Crystal & Space group & Theory & Remark & Electron effective mass [mₑ] \\
\hline
Al$_{2}$Cu$_{2}$S$_{3}$Se & Pm, monoclinic & r2SCAN & - & 0.70 \\
Al$_{2}$As$_{3}$Ga & C222$_{1}$, orthorhombic & r2SCAN & doubtful & 0.35 \\
CdMg$_{2}$Te$_{4}$Zn & P$\bar{4}$2m, tetragonal & r2SCAN & - & 0.16 \\
Ag$_{4}$S$_{4}$Ti & I$\bar{4}$2m, tetragonal & r2SCAN & - & 1.22 \\
CdMg$_{2}$Se$_{4}$Zn & R3m, rhombohedral & PBEsol & - & 0.12 \\
Hg$_{2}$S$_{3}$Se$_{2}$TeZn$_{4}$ & C2, monoclinic & r2SCAN & - & 0.10 \\
BiSbSeTe2 & C2/m & HSE06+D3(BJ) & doubtful: the gap is so narrow that the bands may be inverted & 0.08 \\
Ag$_{2}$H$_{6}$IrNa & Fm$\bar{3}$m, cubic & r2SCAN & - & 0.60 \\